Computed values

crystal  case  method  remark  result
amorphous Ga2O3  O atom (bonded to 3 Ga; 3.02 Å from the defect) at interstitial H (charge -1; as H on metal; nearest metals Ga at 1.6 Å, Ga at 1.8 Å, Ga at 3.3 Å, Ga at 3.3 Å and Ga at 3.4 Å)  LAK on r²SCAN geometries  such values missed their lab check; a learned potential made the glass; usually not the lowest form at this charge  nuclear quadrupole coupling constant C_Q of ¹⁷O 5.33 MHz
GaN  Mn_Ga–V_N center, charge +2, spin 3/2, about Cs symmetry, nucleus: N with 1 Mn at 1.91 Å and 3 Ga at 1.98 to 1.99 Å, 1.91 Å from the atom with the most spin  hybrid DFT (HSE06)  may be spin-contaminated  l = 1 component of the spin population in the atom's PAW sphere -0.081 electrons